Compound  Symmetry  System  Theory  Remark  Result
MgSb2Te4  R-3m  -  Boltzmann equation in r²SCAN+rVV10  -  proportion of κ_L due to wave-like phonon tunnelling at 300 K (Boltzmann equation, r2SCAN) 10.03 %; average phonon linewidth-to-frequency ratio at 300 K from the Boltzmann transport equation with r2SCAN 3.79 %
orthorhombic ScZr₂N₂ (0 0 1)  #71  -  DFT-r2SCAN  -  work function φ 2.68 eV
tetragonal Ca₃Ta₂O₈  #88  -  DFT-r2SCAN  without LO-TO splitting  highest-frequency Γ mode without LO–TO splitting 840 cm⁻¹
hexagonal Ba₄Ta₂O₉  #176  -  r²SCANh, of the electrons alone, at long wavelengths  -  birefringence Δn 0.098; real part of the refractive index 1.871
monoclinic CaVO₂  #12  temperature: 300  DFT-HSE06  without scattering by spins  κ_ph at 300 K along the most thermally conductive direction, from the BTE at the HSE06 level 22.42 W m-1 K-1; isotopically pure mean κ_L at 300 K (HSE06, BTE) 19.11 W m-1 K-1; lattice thermal conductivity along the a axis at 300 K from the Boltzmann transport equation with HSE06 18.25 W m-1 K-1; phononic thermal conductivity κ_ph parallel to the crystallographic b axis at 300 K from the BTE at the HSE06 level 18.68 W m-1 K-1; HSE06 lattice thermal conductivity κ_lat in the c direction at 300 K from the phonon Boltzmann equation 21.74 W m-1 K-1
hexagonal Ti₅Sn₃  #193  -  r²SCAN+rVV10  -  elastic shear modulus 55 GPa; elastic modulus (E) 144 GPa
cubic Tb₂V₂O₇  #227  -  r²SCAN+U  -  ΔH_f -3.22 eV per atom
Cs3MoF6  Fm-3m  -  HSE06 with independent particles, at long wavelengths  -  HSE06 independent-particle birefringence in the long-wavelength limit 0.000; static refractive index (HSE06, independent-particle approximation) 1.51
orthorhombic Pd₆Ag₅Ga  #71  -  DFT-r2SCAN  -  300 K resistivity of 8-nm-wide square nanowires from r2SCAN, corrected for spin-orbit interaction where applicable 22.4 μΩ-cm; τ_Drude (300 K, r2SCAN, SOC-corrected where applicable) 47.1 fs; ρ_ph(77 K) from Ziman's formula (r2SCAN, with any SOC correction) 0.66 μΩ-cm; ω_p (r2SCAN + SOC correction, if any) 5.45 eV; d ln ρ_e-ph/dT at T = 300 K (r2SCAN, SOC-corrected where applicable) 0.351 % per K; maximum-to-minimum directional resistivity ratio from r2SCAN with any spin-orbit coupling correction 1.09
orthorhombic TaNb₂Mo₂ (0 0 1)  #63  -  DFT-r2SCAN  -  surface formation energy 2.67 J/m²
tetragonal Ag₂HgGeS₄ (1 0 3)  #121  -  DFT-r2SCAN  -  surface formation energy 0.37 J/m²
monoclinic Mg₂Si₂AsP₃  #5  -  G₀W₀@r²SCAN (with r²SCAN's spin-orbit coupling added)  -  calculated direct bandgap E_g,dir (G0W0 with SOC) 2.27 eV; calculated G0W0+SOC direct–fundamental gap difference 0.00 eV